First-principles data

zinc metavanadate (P-1, #2)
functional: r2SCAN
highest phonon frequency ω_max: 1043 cm-1
maximum ωLO(Γ): 1043 cm-1
phonon band centre: 401 cm-1
Debye temperature from the first moment of the phonon density of states: 770 K
widest phononic band gap: 40 cm-1
zero-point energy (ZPE): 74.6 meV per atom

Zn5Se4S (R3m, #160)
functional: r2SCAN
highest phonon frequency ω_max: 329 cm-1
maximum ωLO(Γ): 329 cm-1
phonon band centre: 165 cm-1
Debye temperature from the first moment of the phonon density of states: 317 K
widest phononic band gap: 0 cm-1
zero-point energy (ZPE): 30.7 meV per atom

MgAgSb (F-43m)
functional: r2SCAN
highest phonon frequency ω_max: 235 cm-1
maximum ωLO(Γ): 234 cm-1

Mg31ZnO32 (Pm-3m, #221)
functional: r2SCAN
highest phonon frequency ω_max: 715 cm-1
maximum ωLO(Γ): 715 cm-1
phonon band centre: 398 cm-1
Debye temperature from the first moment of the phonon density of states: 763 K
widest phononic band gap: 0 cm-1
zero-point energy (ZPE): 73.9 meV per atom

Ga4SnS7 (Pc, #7)
functional: r2SCAN
highest phonon frequency ω_max: 408 cm-1
maximum ωLO(Γ): 408 cm-1
phonon band centre: 217 cm-1
Debye temperature from the first moment of the phonon density of states: 416 K
widest phononic band gap: 32 cm-1
zero-point energy (ZPE): 40.3 meV per atom

cubic cesium hexabromostannate
functional: r²SCAN+rVV10
highest phonon frequency ω_max: 230 cm-1
maximum ωLO(Γ): 229 cm-1
phonon band centre: 95 cm-1
Debye temperature from the first moment of the phonon density of states: 182 K
widest phononic band gap: 21 cm-1
zero-point energy (ZPE): 17.6 meV per atom

beryllium diphosphide (P2_1/c, #14)
functional: r2SCAN
highest phonon frequency ω_max: 665 cm-1
maximum ωLO(Γ): 665 cm-1
phonon band centre: 397 cm-1
Debye temperature from the first moment of the phonon density of states: 762 K
widest phononic band gap: 20 cm-1
zero-point energy (ZPE): 73.9 meV per atom

calcium oxide (P6_3/mmc, #194)
functional: r2SCAN
highest phonon frequency ω_max: 571 cm-1
phonon band centre: 295 cm-1
Debye temperature from the first moment of the phonon density of states: 565 K
widest phononic band gap: 0 cm-1
zero-point energy (ZPE): 54.8 meV per atom
cV(298 K): 0.746 kJ/(kg K)
measured: CaO (lime, Fm-3m): Debye temperature = 654 K (polycrystal, 298 K, from elastic constants, 98% dense)